Calculated properties

Task: estimate the harmonic transition-state theory on RPBE//rev-vdW-DF2 result for the reaction O2* → 2 O* on Co/Si-terminated CoSi(100) (remark: it probably has a faster way to split).
Answer: base-10 logarithm of the forward reaction rate constant in s⁻¹ at 200 °C 12.5, base-10 logarithm of the forward reaction rate constant in s⁻¹ at 300 °C 12.6, base-10 logarithm of the forward reaction rate constant in s⁻¹ at 400 °C 12.7, log10 of the backward rate constant in site⁻¹ s⁻¹ at 300 °C and unit coverages -14.3 and log10 of the reaction probability per gas-surface collision at 300 °C 0.0

Task: estimate the RPBE on r2SCAN geometries result for In on Ru's site at the coherent twin boundary on (111) in Ru (space group Fm-3m) (remark: not checked against measurements; the reference site may not be converged).
Answer: ΔE_seg (site adjacent to the fault plane, nearest position, negative = segregation favored) 0.394 eV and E_seg at the most stable site near the fault, negative for binding -0.067 eV

Q: What does scalar-relativistic PBE0 give for a free pair of neutral krypton and silver atoms (lowest electronic state found, head-on collision, by centre-of-mass energy) (remark: not checked against measurements)?
A: The classical turning point at 1 eV is 2.311 Å, the classical turning point at 3 eV is 2.014 Å, the classical turning point at 10 eV is 1.709 Å, the classical turning point at 30 eV is 1.437 Å, the classical turning point at 100 eV is 1.148 Å and the classical turning point at 300 eV is 0.910 Å.

Task: estimate the r2SCAN ΔSCF on r2SCAN+rVV10 geometries result for a Mo atom (in Cl2Mo; bonded to 2 Cl, and to 4 Cu of the surface) of the adsorbed product of the step MoCl3* → MoCl2* + Cl* (earlier: MoCl5 dissociates at its bond to Cl, then the fragment gives Cl to the face) on adsorbate-free Cu (111) facet (coverage 1.14 per nm²) (remark: not checked against measurements; the product may have lower forms; about the mean of a spin-split line; less sure for a transition metal in a compound).
Answer: Mo 3d5/2 core-level shift vs. Mo bonded to 6 C in gaseous molybdenum hexacarbonyl (adsorbate-free surface work function added) -2.48 eV, initial-state part of the Mo 3d5/2 shift (relative to Mo bonded to 6 C in gaseous hexacarbonylmolybdenum, after adding the adsorbate-free surface's work function) 0.45 eV and final-state (screening) part of the Mo 3d5/2 shift (relative to Mo bonded to 6 C in gaseous hexacarbonylmolybdenum, after adding the adsorbate-free surface's work function) -2.93 eV

Q: What does RPBE//r2SCAN+rVV10 give for the removal of one surface atom as Ni(g) on initially bare Ni(110), after adsorbing 8.8 H per nm² (0.68 nm² cell) (remark: not checked against measurements; an upper bound; its electronic state is in doubt)?
A: The energy cost of removal at the easiest site found, with any ligands abstracted from the surface is 4.30 eV.

Q: What does r2SCAN+rVV10 give for an inhibitor layer of bis(dimethylamino)dimethylsilane (bound by SiMe2(NMe2)2 → SiC6H17N2* + ½ H2) on bare Pt(111) (1.67 nm² cell) (remark: this method missed its lab check on layers' densities and losses)?
A: The reaction energy per newly adsorbed molecule as the surface density rises from 0 to 0.6 molecules/nm² is -2.24 eV.

Q: What does HSE06 on r2SCAN+rVV10 geometries give for Ca-Ge codoped zincblende GaN with 16.7% and 16.7% of the cations replaced, respectively (stress-free, one quasi-random Ga32Ca8Ge8N48 cell) (remark: not checked against measurements)?
A: The ΔE relative to wurtzite is 33.9 meV per formula unit.

Task: estimate the r2SCAN+rVV10 result for the reaction GeH3* → GeH2* + H* (decomposition of an adsorbed fragment; the group's H moves to a surface Si atom that is three or more bonds from its site, and its Ge atom bonds to a surface Si atom that is two bonds from its site) at the two atoms of one dimer (Si-GeH3 and Si-H) on otherwise clean Si(001)-2x1 strained in plane by +1.5% (2.44 nm² cell) (remark: not checked against measurements).
Answer: reaction energy ΔE -1.01 eV

Q: What does RPBE//r2SCAN+rVV10 give for the reaction O-H* + Hf(OiPr)4 → O-Hf(OiPr)3* + iPrOH (first ligand exchange) on SiO₂(101) surface (α-cristobalite) bearing 4.9 OH/nm² as single silanols (1.63 nm² cell) (remark: not checked against measurements)?
A: The adsorption energy before reaction (negative if bound) is 0.46 eV, the energy change on going from the separated reactants to the separated products is -0.03 eV, the reaction energy ΔE, separated reactants → adsorbed products (before desorption) is 0.37 eV and the desorption energy of the volatile product is -0.40 eV.

Task: estimate the ωB97M-V//ωB97X-D3(BJ) result for the gas-phase dissociative electron attachment e⁻ + CH2FCHF → CH2F⁻ + CHF (parent molecule: 1,2-difluoroethyl radical) (remark: not checked against measurements).
Answer: thermodynamic threshold energy at 0 K 3.52 eV

Task: estimate the r2SCAN-D4/SMD//B3LYP-D4 with no outer waters result for the aqueous conversion of [Cu(C5H8NO2)(H2O)] (distorted T-shaped, singlet, ligand bound by 1 amine N and 1 carboxyl O) to [Cu(C5H8NO2)(H2O)2] (seesaw, singlet, ligand bound by 1 amine N and 1 carboxyl O) (balanced by liquid water; ligand, in any protonation state: L-prolinate) (remark: not checked against measurements).
Answer: standard Gibbs energy change (ΔG°, 25 °C) 14.2 kJ mol⁻¹

Task: estimate the HSE06 + a hydrogenic model with r2SCAN's band mass result for interstitial Na in ZnTe (space group F-43m) (remark: a lower state may be missing; spin-orbit coupling matters here, and is left out; this method missed its lab check).
Answer: charge-state transition level (1+/0) referenced to the VBM 2.31 eV and charge-state transition level (1+/0) under the CBM 0.02 eV